Computed values

| Crystal | Space group | System | Method | Result | measured |
|---|---|---|---|---|---|
| SrCuBi | P63/mmc | (11-20) surface, 9.2 Å film | r2SCAN | surface energy 0.73 J/m² | - |
| mercury selenide (100) | Pmn21 | 9.8 Å film | r2SCAN | theoretical band gap 0.35 eV | bulk HgSe (F-43m): band gap 0.0 eV (zero-gap material) |
| zirconium palladium antimonide ZrPdSb | Pnma | (001) surface, 11.9 Å film | PET-OMAD-S (machine-learned potential) | surface energy 1.50 J/m² | - |
| MoPt3 intermetallic | Pmmm | (110) surface, 9.0 Å film | HSE06 | theoretical band gap 0.00 eV | - |